Sc2FeAlO6 (space group #12) by GGA-PBEsol -> density of states within about 0.2 eV of the Fermi level 0.267 states/eV per atom, spin polarisation near the Fermi level -64.93 %